Computed values

We ran r²SCAN+rVV10 on TiSiO4 (space group I41/amd) (no spin) and found that its ρ is 4.03 g/cm³ and its cohesive energy (E_coh) is 6.64 eV atom⁻¹.
When CaPbS2 (space group P4/nmm) is calculated with r2SCAN, the ρ is 5.16 g/cm³, the decomposition energy ΔEd (compound minus competing phases) is 18 meV per atom and the cohesive energy (E_coh) is 4.25 eV atom⁻¹.
We ran r2SCAN on BaLa2O4 (space group Fd-3m) and found that its ρ is 5.51 g/cm³, its decomposition energy ΔEd (compound minus competing phases) is 22 meV per atom and its cohesive energy (E_coh) is 6.45 eV atom⁻¹.
We ran rev-vdW-DF2 on BaGa2Se4 (space group I422) and found that its ρ is 4.90 g/cm³ and its decomposition energy ΔEd (compound minus competing phases) is 9 meV per atom. Measurements on BaGa2Se4 (SrAl2Se4 type, Cccm) find a density of 4.78 g/cm³ (directly measured density).
We ran r2SCAN on AgCuFe2Te4 (space group I222) and found that its ρ is 6.09 g/cm³ and its cohesive energy (E_coh) is 3.27 eV atom⁻¹.
When LiOH·4H2O (space group P1) is calculated with r2SCAN, the ρ is 1.55 g/cm³, the decomposition energy ΔEd (compound minus competing phases) is 38 meV per atom and the cohesive energy (E_coh) is 3.59 eV atom⁻¹.
When vacancy-ordered double perovskite Cs2PtCl6 (space group Fm-3m) is calculated with r²SCAN+rVV10, the ρ is 4.30 g/cm³, the decomposition energy ΔEd (compound minus competing phases) is -194 meV per atom and the cohesive energy (E_coh) is 3.32 eV atom⁻¹. In the lab, it shows a density of 4.197 g/cm³.
We ran r²SCAN+rVV10 on CsSrInSe3 (space group Cmcm) and found that its ρ is 4.55 g/cm³ and its cohesive energy (E_coh) is 3.76 eV atom⁻¹.
When HfPtBi (space group F-43m) is calculated with PBE, the ρ is 13.54 g/cm³, the decomposition energy ΔEd (compound minus competing phases) is 293 meV per atom, the cohesive energy (E_coh) is 5.28 eV atom⁻¹ and the total density of states (TDOS) at EF is 0.88 per eV per atom.
We ran r2SCAN on ordered Cs0.5Rb0.5TcI3 (space group Fm-3m) and found that its ρ is 4.76 g/cm³, its decomposition energy ΔEd (compound minus competing phases) is 233 meV per atom and its cohesive energy (E_coh) is 2.79 eV atom⁻¹.
When monoclinic NO2 (space group P21/c) is calculated with r²SCAN+D4, the ρ is 2.00 g/cm³ and the decomposition energy ΔEd (compound minus competing phases) is -65 meV per atom. In experiments on NO2 (solid, Im-3), the density is 1.979 g/cm³ (78 K).
When VSb2 (space group I4/mcm) is calculated with PBEsol, the ρ is 8.36 g/cm³ and the total density of states (TDOS) at EF is 0.89 per eV per atom.
When Fe2O3 (space group Cc) is calculated with r²SCAN+U, the ρ is 3.50 g/cm³ and the decomposition energy ΔEd (compound minus competing phases) is 167 meV per atom. When Fe2O3 (α (hematite), R-3c) is measured, the density is 5.26 g/cm³.
When GdPdIn (space group P-62m) is calculated with PBE, the ρ is 9.23 g/cm³, the decomposition energy ΔEd (compound minus competing phases) is -48 meV per atom, the cohesive energy (E_coh) is 4.05 eV atom⁻¹ and the total density of states (TDOS) at EF is 0.89 per eV per atom.
When Cu2MgO4 (space group I41/amd) is calculated with r2SCAN, the ρ is 4.55 g/cm³, the decomposition energy ΔEd (compound minus competing phases) is 46 meV per atom and the cohesive energy (E_coh) is 4.23 eV atom⁻¹.
When CrCl2 (space group Pnnm) is calculated with r²SCAN+U, the ρ is 2.90 g/cm³. In the lab, it shows a density of 2.88 g/cm³ (298 K).
We ran r2SCAN on Ba4Ca2Bi3 (space group I4/mmm) and found that its ρ is 5.61 g/cm³, its cohesive energy (E_coh) is 3.15 eV atom⁻¹ and its total density of states (TDOS) at EF is 0.17 per eV per atom.
When AgSnSe2 (space group I41/amd) is calculated with HSEsol, the ρ is 7.18 g/cm³ and the decomposition energy ΔEd (compound minus competing phases) is 35 meV per atom. Measurements on AgSnSe2 (cubic, Fm-3m) find a density of 6.98 g/cm³ (X-ray density).
We ran r²SCAN+D4 on C3NCl (space group P21/m) and found that its ρ is 1.62 g/cm³ and its decomposition energy ΔEd (compound minus competing phases) is 759 meV per atom.
We ran PBEsol on Li4PbO4 (space group Cmcm) and found that its ρ is 5.07 g/cm³. Experiment gives it a density of 4.98 g/cm³ (orthorhombic).
When VReAs2 (space group P21/m) is calculated with r2SCAN, the ρ is 10.17 g/cm³, the decomposition energy ΔEd (compound minus competing phases) is 116 meV per atom, the cohesive energy (E_coh) is 4.74 eV atom⁻¹ and the total density of states (TDOS) at EF is 0.54 per eV per atom.
When Li2Mn2OS2 (space group Cmce) is calculated with r2SCAN, the ρ is 3.22 g/cm³, the decomposition energy ΔEd (compound minus competing phases) is 69 meV per atom and the cohesive energy (E_coh) is 4.07 eV atom⁻¹.
We ran PBE+U on Ni7O8 (space group P4/mmm) and found that its ρ is 5.98 g/cm³ and its total density of states (TDOS) at EF is 0.49 per eV per atom.
When CoMnS2 (space group I-42d) is calculated with r²SCAN+rVV10, the ρ is 3.86 g/cm³, the decomposition energy ΔEd (compound minus competing phases) is 7 meV per atom and the cohesive energy (E_coh) is 4.44 eV atom⁻¹.
We ran r2SCAN on Ir3Si (space group Pnma) and found that its ρ is 18.13 g/cm³, its decomposition energy ΔEd (compound minus competing phases) is 111 meV per atom, its cohesive energy (E_coh) is 6.82 eV atom⁻¹ and its total density of states (TDOS) at EF is 0.63 per eV per atom. When Ir3Si (I4/mcm) is measured, the density is 18.511 g/cm³ (X-ray).
When CsMn2AsPo (space group I4mm) is calculated with r²SCAN+rVV10, the ρ is 5.91 g/cm³, the decomposition energy ΔEd (compound minus competing phases) is -5 meV per atom and the cohesive energy (E_coh) is 3.32 eV atom⁻¹.
We ran r2SCAN on Li2NiSi (space group F-43m) and found that its ρ is 3.67 g/cm³, its decomposition energy ΔEd (compound minus competing phases) is 37 meV per atom, its cohesive energy (E_coh) is 3.46 eV atom⁻¹ and its total density of states (TDOS) at EF is 0.40 per eV per atom.
When BeP2O6 (space group P6/mcc) is calculated with r²SCAN+rVV10, the ρ is 1.73 g/cm³, the decomposition energy ΔEd (compound minus competing phases) is 66 meV per atom and the cohesive energy (E_coh) is 5.59 eV atom⁻¹.
When Li2MgPd2Ge (space group P3m1) is calculated with r2SCAN, the ρ is 6.07 g/cm³, the decomposition energy ΔEd (compound minus competing phases) is 115 meV per atom, the cohesive energy (E_coh) is 3.31 eV atom⁻¹ and the total density of states (TDOS) at EF is 0.34 per eV per atom.
We ran r2SCAN on HfCo2Zn (space group Fm-3m) and found that its ρ is 11.07 g/cm³, its decomposition energy ΔEd (compound minus competing phases) is -8 meV per atom, its cohesive energy (E_coh) is 4.57 eV atom⁻¹ and its total density of states (TDOS) at EF is 0.43 per eV per atom.
When orthorhombic ZnSiN2 (space group Pna21) is calculated with r2SCAN, the ρ is 4.91 g/cm³, the decomposition energy ΔEd (compound minus competing phases) is -206 meV per atom and the cohesive energy (E_coh) is 4.90 eV atom⁻¹.
We ran r²SCAN+rVV10 on Ba(PF6)2 (space group P-1) and found that its ρ is 3.70 g/cm³, its decomposition energy ΔEd (compound minus competing phases) is -22 meV per atom and its cohesive energy (E_coh) is 4.52 eV atom⁻¹.